According to Boltzmann equation in r²SCAN, gallium arsenate (GaAsO4) (No. 14) has a proportion of κ_L due to wave-like phonon tunnelling at 300 K (Boltzmann equation, r2SCAN) of 1.85 %, a highest-to-lowest directional ratio of lattice thermal conductivity κ_l at 300 K obtained by solving the BTE with r2SCAN force constants of 1.48, a lowest directional κ_L at 300 K (r2SCAN) of 19.9 W/m-K, an average phonon linewidth-to-frequency ratio at 300 K from the Boltzmann transport equation with r2SCAN of 1.09 % and an average lattice thermal conductivity at 300 K from the Boltzmann transport equation with r2SCAN of 23.09 W/m-K.
According to Boltzmann equation in r²SCAN+rVV10, CdAlBiTe (No. 160) has a proportion of κ_L due to wave-like phonon tunnelling at 300 K (Boltzmann equation, r2SCAN) of 0.64 %, a highest-to-lowest directional ratio of lattice thermal conductivity κ_l at 300 K obtained by solving the BTE with r2SCAN force constants of 1.13, a κ_lat along the lowest-conductivity axis (T = 300 K, BTE, r²SCAN) of 5.76 W/m-K, an average phonon linewidth-to-frequency ratio at 300 K from the Boltzmann transport equation with r2SCAN of 1.13 % and a r²SCAN+rVV10 κ_l,avg at T = 300 K of 6.3 W/m-K.
At the Boltzmann equation in r²SCAN+rVV10 level, AgCuMgSiTe4 (I-4) shows a proportion of κ_L due to wave-like phonon tunnelling at 300 K (Boltzmann equation, r2SCAN) of 3.00 %, a highest-to-lowest directional ratio of lattice thermal conductivity κ_l at 300 K obtained by solving the BTE with r2SCAN force constants of 1.36, a κ_lat along the lowest-conductivity axis (T = 300 K, BTE, r²SCAN) of 1.82 W/m-K, an average phonon linewidth-to-frequency ratio at 300 K from the Boltzmann transport equation with r2SCAN of 2.22 % and an average lattice thermal conductivity at 300 K from the Boltzmann transport equation with r2SCAN of 2.26 W/m-K.
According to Boltzmann equation in r²SCAN, AgCd2GaO4 (No. 121) has a proportion of κ_L due to wave-like phonon tunnelling at 300 K (Boltzmann equation, r2SCAN) of 18.00 % and an average phonon linewidth-to-frequency ratio at 300 K from the Boltzmann transport equation with r2SCAN of 6.70 %.
According to Boltzmann equation in r²SCAN, SrCd4O5 (No. 87) has a proportion of κ_L due to wave-like phonon tunnelling at 300 K (Boltzmann equation, r2SCAN) of 10.12 %, a highest-to-lowest directional ratio of lattice thermal conductivity κ_l at 300 K obtained by solving the BTE with r2SCAN force constants of 1.19, a κ_lat along the lowest-conductivity axis (T = 300 K, BTE, r²SCAN) of 4.14 W/m-K, a mean phonon Γ/ω (r2SCAN, 300 K) of 6.2 % and an average lattice thermal conductivity at 300 K from the Boltzmann transport equation with r2SCAN of 4.68 W/m-K.
At the Boltzmann equation in r²SCAN+rVV10 level, zinc silicate (Zn2SiO4) (No. 122) shows a proportion of κ_L due to wave-like phonon tunnelling at 300 K (Boltzmann equation, r2SCAN) of 2.55 %, a highest-to-lowest directional ratio of lattice thermal conductivity κ_l at 300 K obtained by solving the BTE with r2SCAN force constants of 1.10, a κ_lat along the lowest-conductivity axis (T = 300 K, BTE, r²SCAN) of 9.70 W/m-K, an average phonon linewidth-to-frequency ratio at 300 K from the Boltzmann transport equation with r2SCAN of 1.33 % and a r²SCAN+rVV10 κ_l,avg at T = 300 K of 10.01 W/m-K.
At the Boltzmann equation in r²SCAN+rVV10 level, rucklidgeite (PbBi2Te4) (R-3m) shows a proportion of κ_L due to wave-like phonon tunnelling at 300 K (Boltzmann equation, r2SCAN) of 11.30 %, a highest-to-lowest directional ratio of lattice thermal conductivity κ_l at 300 K obtained by solving the BTE with r2SCAN force constants of 2.09, a κ_lat along the lowest-conductivity axis (T = 300 K, BTE, r²SCAN) of 0.73 W/m-K, an average phonon linewidth-to-frequency ratio at 300 K from the Boltzmann transport equation with r2SCAN of 2.53 % and an average lattice thermal conductivity at 300 K from the Boltzmann transport equation with r2SCAN of 1.26 W/m-K.
At the Boltzmann equation in r²SCAN level, ThZnAsN (No. 166) shows a proportion of κ_L due to wave-like phonon tunnelling at 300 K (Boltzmann equation, r2SCAN) of 1.00 %, a highest-to-lowest directional ratio of lattice thermal conductivity κ_l at 300 K obtained by solving the BTE with r2SCAN force constants of 2.54, a κ_lat along the lowest-conductivity axis (T = 300 K, BTE, r²SCAN) of 3.96 W/m-K, an average phonon linewidth-to-frequency ratio at 300 K from the Boltzmann transport equation with r2SCAN of 1.60 %, an average lattice thermal conductivity at 300 K from the Boltzmann transport equation with r2SCAN of 8.02 W/m-K and an average lattice thermal conductivity at 300 K for a grain size of 20 nm (r2SCAN) of 2.46 W/m-K.
At the Boltzmann equation in r²SCAN level, Sc2UO6 (No. 136) shows a proportion of κ_L due to wave-like phonon tunnelling at 300 K (Boltzmann equation, r2SCAN) of 5.21 %, a highest-to-lowest directional ratio of lattice thermal conductivity κ_l at 300 K obtained by solving the BTE with r2SCAN force constants of 1.05, a κ_lat along the lowest-conductivity axis (T = 300 K, BTE, r²SCAN) of 8.52 W/m-K, an average phonon linewidth-to-frequency ratio at 300 K from the Boltzmann transport equation with r2SCAN of 1.82 % and an orientationally averaged κ_lat at 300 K from r2SCAN of 8.82 W/m-K.
At the Boltzmann equation in r²SCAN level, potassium trithiostannate (K2SnS3) (No. 2) shows a proportion of κ_L due to wave-like phonon tunnelling at 300 K (Boltzmann equation, r2SCAN) of 27.00 %, a highest-to-lowest directional ratio of lattice thermal conductivity κ_l at 300 K obtained by solving the BTE with r2SCAN force constants of 1.76, a κ_lat along the lowest-conductivity axis (T = 300 K, BTE, r²SCAN) of 0.48 W/m-K, an average phonon linewidth-to-frequency ratio at 300 K from the Boltzmann transport equation with r2SCAN of 6.50 % and an orientationally averaged κ_lat at 300 K from r2SCAN of 0.60 W/m-K.
At the Boltzmann equation in r²SCAN level, BiIrTe (P213) shows a proportion of κ_L due to wave-like phonon tunnelling at 300 K (Boltzmann equation, r2SCAN) of 0.49 %, a highest-to-lowest directional ratio of lattice thermal conductivity κ_l at 300 K obtained by solving the BTE with r2SCAN force constants of 1.00, a κ_lat along the lowest-conductivity axis (T = 300 K, BTE, r²SCAN) of 12.17 W/m-K, an average phonon linewidth-to-frequency ratio at 300 K from the Boltzmann transport equation with r2SCAN of 0.27 % and an average lattice thermal conductivity at 300 K from the Boltzmann transport equation with r2SCAN of 12.17 W/m-K.
According to Boltzmann equation in r²SCAN+rVV10, CsLuZnTe3 (Cmcm) has a proportion of κ_L due to wave-like phonon tunnelling at 300 K (Boltzmann equation, r2SCAN) of 5.92 %, a highest-to-lowest directional ratio of lattice thermal conductivity κ_l at 300 K obtained by solving the BTE with r2SCAN force constants of 4.03, a κ_lat along the lowest-conductivity axis (T = 300 K, BTE, r²SCAN) of 0.50 W/m-K, an average phonon linewidth-to-frequency ratio at 300 K from the Boltzmann transport equation with r2SCAN of 2.06 % and an average lattice thermal conductivity at 300 K from the Boltzmann transport equation with r2SCAN of 1.25 W/m-K.
At the Boltzmann equation in r²SCAN level, PtSnS (No. 29) shows a proportion of κ_L due to wave-like phonon tunnelling at 300 K (Boltzmann equation, r2SCAN) of 0.36 %, a highest-to-lowest directional ratio of lattice thermal conductivity κ_l at 300 K obtained by solving the BTE with r2SCAN force constants of 1.32, a κ_lat along the lowest-conductivity axis (T = 300 K, BTE, r²SCAN) of 11.39 W/m-K, an average phonon linewidth-to-frequency ratio at 300 K from the Boltzmann transport equation with r2SCAN of 0.33 % and an orientationally averaged κ_lat at 300 K from r2SCAN of 13.15 W/m-K.
According to Boltzmann equation in r²SCAN, InAlO3 (No. 194) has a proportion of κ_L due to wave-like phonon tunnelling at 300 K (Boltzmann equation, r2SCAN) of 0.96 %, a highest-to-lowest directional ratio of lattice thermal conductivity κ_l at 300 K obtained by solving the BTE with r2SCAN force constants of 1.15, a lowest directional κ_L at 300 K (r2SCAN) of 26.21 W/m-K, an average phonon linewidth-to-frequency ratio at 300 K from the Boltzmann transport equation with r2SCAN of 1.04 % and an average lattice thermal conductivity at 300 K from the Boltzmann transport equation with r2SCAN of 28.83 W/m-K.
At the Boltzmann equation in r²SCAN level, chalcopyrite-type NaPN2 shows a proportion of κ_L due to wave-like phonon tunnelling at 300 K (Boltzmann equation, r2SCAN) of 2.04 %, a highest-to-lowest directional ratio of lattice thermal conductivity κ_l at 300 K obtained by solving the BTE with r2SCAN force constants of 1.10, a κ_lat along the lowest-conductivity axis (T = 300 K, BTE, r²SCAN) of 16.85 W/m-K, an average phonon linewidth-to-frequency ratio at 300 K from the Boltzmann transport equation with r2SCAN of 1.29 % and an average lattice thermal conductivity at 300 K from the Boltzmann transport equation with r2SCAN of 17.95 W/m-K.
According to Boltzmann equation in r²SCAN, BaTe3O8 (No. 15) has a proportion of κ_L due to wave-like phonon tunnelling at 300 K (Boltzmann equation, r2SCAN) of 8.54 %, a highest-to-lowest directional ratio of lattice thermal conductivity κ_l at 300 K obtained by solving the BTE with r2SCAN force constants of 2.36, a κ_lat along the lowest-conductivity axis (T = 300 K, BTE, r²SCAN) of 2.11 W/m-K, an average phonon linewidth-to-frequency ratio at 300 K from the Boltzmann transport equation with r2SCAN of 1.70 % and an orientationally averaged κ_lat at 300 K from r2SCAN of 3.27 W/m-K.